DFT results

compound & symmetry & functional & result \\
\hline
platinum dibromide & R-3m, #166 & r²SCAN+rVV10 & gap slope with pressure -152 meV/GPa; computed gap slope with log volume 2.46 eV; computed least direct gap slope with log volume 2.46 eV; hydrostatic bulk modulus 16.2 GPa \\
CuTaO3F & P-1 & DFT-r2SCAN & gap slope with pressure 1.7 meV/GPa; computed gap slope with log volume -0.11 eV; computed least direct gap slope with log volume 0.24 eV; log moment slope with log volume 0.12; hydrostatic bulk modulus 67.5 GPa \\